First-principles data

Within r²SCANh, Zn16Se15Br in Cm, No. 8 is found to have a mass density of 5.14 g/cm³ and an energy above the convex hull of competing phases of 68 meV/atom.
Within r²SCAN+rVV10, CuIn2Se4 in I-4, No. 82 is found to have a mass density of 5.61 g/cm³, an energy above the convex hull of competing phases of 52 meV/atom, an atomization energy per atom of 3.39 eV per atom and a D(EF) of 0.68 per eV per atom.
Within DFT-r2SCAN, Sc3ReO in C2/m is found to have a mass density of 6.91 g/cm³, an energy above the convex hull of competing phases of 21 meV/atom, an atomization energy per atom of 5.87 eV per atom and a D(EF) of 0.54 per eV per atom.
LiNdTiO4 in P4/nmm was studied in DFT-r2SCAN, where its mass density equals 5.22 g/cm³ and its energy above the convex hull of competing phases equals 15 meV/atom.